Computed values

## MoVS4 in P-6m2
r2SCAN+rVV10 results
electronic density of states near the Fermi level (within about 0.2 eV): 0.140 states/eV per atom
spin polarization around the Fermi energy: -53.79 %
maximum atom-resolved spin moment: 0.969 μB

## YPt$_2$AgO$_4$ in I4/mmm
DFT-PBE results
electronic density of states near the Fermi level (within about 0.2 eV): 0.796 states/eV per atom

## Ru3Pt2 in P-3m1
LDA (VWN) results
electronic density of states near the Fermi level (within about 0.2 eV): 1.403 states/eV per atom

## CrNbN2 in R-3m, at 15 GPa
DFT-PBEsol results
electronic density of states near the Fermi level (within about 0.2 eV): 0.474 states/eV per atom
average Fermi velocity: 5.272 10⁵ m/s
spin polarization around the Fermi energy: -5.98 %
maximum atom-resolved spin moment: 1.619 μB

## WMoCuAl5 in P4/mmm, (001) biaxial strain, ε = -1.6%
DFT-PBE results
remark: doubtful
electronic density of states near the Fermi level (within about 0.2 eV): 0.128 states/eV per atom
average in-plane normal stress (+ tensile, − compressive): -6.328 GPa

## PtMg2 in Fm-3m
rSCAN results
electronic density of states near the Fermi level (within about 0.2 eV): 0.277 states/eV per atom
average Fermi velocity: 10.22 10⁵ m/s

## Nb$_4$CN$_2$ in I4/mmm, +1.5% (001) biaxial strain
DFT-PBE results
electronic density of states near the Fermi level (within about 0.2 eV): 0.478 states/eV per atom
strain energy E$_s$: 9.813 meV per atom
average in-plane normal stress (+ tensile, − compressive): 8.454 GPa

## In$_2$Ag in I4/mmm, under an applied pressure of 1.5 GPa
WC results
electronic density of states near the Fermi level (within about 0.2 eV): 0.428 states/eV per atom
average Fermi velocity: 11.57 10⁵ m/s

## NiVSi in F-43m, +3% (111) biaxial strain
DFT-PBE results
electronic density of states near the Fermi level (within about 0.2 eV): 1.310 states/eV per atom
average Fermi velocity: 1.359 10⁵ m/s
spin polarization around the Fermi energy: 83.42 %
maximum atom-resolved spin moment: 0.817 μB

## Cu3Sn in Pmmn, at 6 GPa
DFT-PBE results
electronic density of states near the Fermi level (within about 0.2 eV): 0.266 states/eV per atom

## δ′-LiAl3 in Pm-3m, +1.5% uniaxial strain along [111]
DFT-PBEsol results
electronic density of states near the Fermi level (within about 0.2 eV): 0.318 states/eV per atom
average Fermi velocity: 11.85 10⁵ m/s
strain energy E$_s$: 0.947 meV per atom
uniaxial stress (+ tensile, − compressive): 1.428 GPa

## orthorhombic nickel monosilicide in Pnma, -3% (010) biaxial strain
DFT-PBEsol results
remark: doubtful: the k-mesh, or the interpolation on it, may be too coarse
electronic density of states near the Fermi level (within about 0.2 eV): 0.232 states/eV per atom

## WC-type HfS in P-6m2
DFT-PBEsol results
electronic density of states near the Fermi level (within about 0.2 eV): 0.071 states/eV per atom

## hcp tin in P6$_3$/mmc, under an applied pressure of 4.5 GPa
DFT (LDA) results
electronic density of states near the Fermi level (within about 0.2 eV): 0.494 states/eV per atom

## fcc platinum, +1.6% (001) biaxial strain
DFT-PBEsol results
electronic density of states near the Fermi level (within about 0.2 eV): 1.794 states/eV per atom
average Fermi velocity: 4.247 10⁵ m/s
strain energy E$_s$: 5.432 meV per atom
average in-plane normal stress (+ tensile, − compressive): 3.485 GPa

## Si$_2$CGe in P3m1
PW91 results
electronic density of states near the Fermi level (within about 0.2 eV): 0.249 states/eV per atom
average Fermi velocity: 5.319 10⁵ m/s

## NiWSi$_4$ in R-3m, under an applied pressure of 2.5 GPa
PW91 results
remark: doubtful
electronic density of states near the Fermi level (within about 0.2 eV): 0.201 states/eV per atom

## BeGeSb$_2$ in R3m
DFT (LDA) results
electronic density of states near the Fermi level (within about 0.2 eV): 0.131 states/eV per atom

## W$_2$HfCN$_2$ in P3m1
revTPSS results
electronic density of states near the Fermi level (within about 0.2 eV): 0.426 states/eV per atom

## CdSnSeTe in Pm, in the SnGeSeTe lattice
r2SCAN+rVV10 results
electronic density of states near the Fermi level (within about 0.2 eV): 0.198 states/eV per atom

## VSrSb$_2$ in I4/mmm, in the SrVBi$_2$ lattice
DFT-PBEsol results
electronic density of states near the Fermi level (within about 0.2 eV): 0.671 states/eV per atom
maximum atom-resolved spin moment: 2.400 μB

## copper indium oxide (CuInO$_2$) in P3m1
DFT-r2SCAN results
electronic density of states near the Fermi level (within about 0.2 eV): 0.425 states/eV per atom
average Fermi velocity: 1.881 10⁵ m/s

## Ti$_2$SiGe in C2/m, -3.6% (010) biaxial strain, out-of-plane dimension fixed
r2SCAN+rVV10 results
electronic density of states near the Fermi level (within about 0.2 eV): 0.435 states/eV per atom

## Ni3Cu3Al2 in R3m, at 3 GPa
DFT (LDA) results
electronic density of states near the Fermi level (within about 0.2 eV): 0.478 states/eV per atom

## SnPtY in F-43m
DFT-r2SCAN results
electronic density of states near the Fermi level (within about 0.2 eV): 0.962 states/eV per atom
average Fermi velocity: 3.359 10⁵ m/s

## Cu3Au-type Rh$_3$Hf, under an applied pressure of 15 GPa
rSCAN results
electronic density of states near the Fermi level (within about 0.2 eV): 0.731 states/eV per atom
average Fermi velocity: 5.031 10⁵ m/s

## HfZrTi2Si4 in Pmmm
r2SCAN+rVV10 results
electronic density of states near the Fermi level (within about 0.2 eV): 0.511 states/eV per atom

## NbScLa$_2$ in Pmm2
vdW-DF-cx results
electronic density of states near the Fermi level (within about 0.2 eV): 1.392 states/eV per atom

## Al$_2$Ni$_3$ in P4/mmm, +2.25% (001) biaxial strain
DFT-r2SCAN results
electronic density of states near the Fermi level (within about 0.2 eV): 0.653 states/eV per atom
spin polarization around the Fermi energy: -30.21 %

## Sb4As3I3 in C2/m, +2% biaxial strain in the (001) plane
DFT (LDA) results
electronic density of states near the Fermi level (within about 0.2 eV): 0.448 states/eV per atom
strain energy E$_s$: 4.105 meV per atom
average in-plane normal stress (+ tensile, − compressive): 1.140 GPa

## C15 NbCr2 in Fd-3m
r2SCAN+rVV10 results
electronic density of states near the Fermi level (within about 0.2 eV): 0.974 states/eV per atom

## YCBr, two-dimensional (2D) nanosheet
DFT-PBE results
electronic density of states near the Fermi level (within about 0.2 eV): 0.282 states/eV per atom